Simulation summary

| Crystal | Space group | Method | Result |
|---|---|---|---|
| SrAlSi | I41md | r²SCAN | real part of the dielectric constant at a wavelength of 633 nm 4.4; imaginary part of the dielectric function at 633 nm 11 |
| monoclinic CuFe(PO4)2 | P21/m | r2SCAN+U shifted to the HSE06 gap | zero-frequency electronic refractive index 2.26; electronic contribution to the dielectric constant 5.09; refractive index at a wavelength of 589 nm 2.42; optical anisotropy Δn in the long-wavelength limit 0.746; birefringence Δn at 589 nm 1.283; optical absorption edge at 1 μm⁻¹ (direct transitions only) 1.25 eV |